Crystal  System  Functional  Remark  ⁶⁷Zn quadrupolar coupling constant C_Q [MHz]
a-InGaZnO<sub>4</sub> cooled at a rate of 270 × 10¹² K/s  Zn atom (bonded to 3 O; to 5 O without the defect; 2.27 Å from the defect) at an O vacancy holding one H (charge +1; as H on metal; the missing O was bonded to 1 In and 2 Zn; nearest metals Zn at 1.8 Å, In at 2.2 Å, Zn at 2.3 Å, In at 2.8 Å and Ga at 3.1 Å)  HSE06 on r2SCAN geometries  such values missed their lab check; a learned potential made the glass; includes a lasting rearrangement of the glass  48.8